{"compound": "Ag at the fcc Cu Σ7(111) twist grain boundary", "system": "one impurity atom per 1.16 nm²", "method": "DFT (PBEsol)", "remark": "the same calculation in r2SCAN missed its lab check", "solute binding energy at the most stable site relative to a substitutional site in bulk Cu, negative if bound [eV]": -0.16}